First-principles data

Calculations on ScLuO3 [P3m1] with LDA yield a theoretical minimum vertical band gap of 3.948 eV.